DFT results

Crystal & Space group & System & Theory & Remark & Energy of formation [eV per atom] \\
\hline
Ba$_{2}$Hf$_{13}$O$_{22}$ & Cmce & - & LDA & doubtful: it includes the strain energy of another functional's geometry & -3.38 \\
C$_{4}$NbW$_{2}$Zr & Imma & Imma order with 46% unlike pairs & SCAN+rVV10 & doubtful: it includes the strain energy of another functional's geometry & -0.31 \\
Na4SrCS & P-6m2 & - & SCAN & doubtful: it includes the strain energy of another functional's geometry & -0.01 \\
Sr2CdAg4Ga3 & P-4m2 & - & r²SCAN & - & -0.30 \\
Zn7S5SeTe & R3m & - & PBEsol & - & -0.69 \\
Pt$_{3}$Se$_{8}$Ta & C2/m & - & r²SCAN & doubtful: it includes the strain energy of another functional's geometry & -0.51 \\
LaScOSe2 & P4/nmm & - & PBEsol & - & -2.40 \\
Zn5CrNi2O8 & P4/mmm & - & r²SCAN & - & -1.44 \\
AgBaCu$_{2}$ & R-3m & - & vdW-DF-C09 & - & -0.01 \\
Br$_{2}$Cl$_{4}$K$_{2}$S & I4/mmm & - & HSE06 & - & -0.92 \\
CsHSn & P2$_{1}$/m & - & RPA@r2SCAN & doubtful: it includes the strain energy of another functional's geometry & -0.26 \\
Cu$_{7}$Nb & Fm-3m & - & PBEsol & - & 0.23 \\